GaIn2P3 (P3m1); PET-MAD-S 1.6 (machine-learned potential); average lattice thermal conductivity at 300 K: 36.70 W/m-K; κ_lat ⊥ c at 300 K: 37.98 W/m-K; c-axis lattice thermal conductivity at 300 K: 34.14 W/m-K; average lattice thermal conductivity of the isotopically pure crystal at 300 K: 37.22 W/m-K